DFT results

Si(100)-(2×1), with one H on each dimer atom, surface Si atom (bonded to 4 Si, and to Cu of the adsorbate; 1.1 Å below the adsorbate-free surface's top heavy atom) beside the adsorbed product of the step Si-H* + Cu(dmap)2 → Si-Cu(dmap)* + Hdmap (dmap = 1-dimethylamino-2-propoxo), coverage 0.85 per nm² | r2SCAN+rVV10 (remark: the product may have lower forms) | shortest bond length Si-Si 2.37 Å | longest bond length Si-Si 2.43 Å | bond length Si-Cu (to the adsorbate) 2.41 Å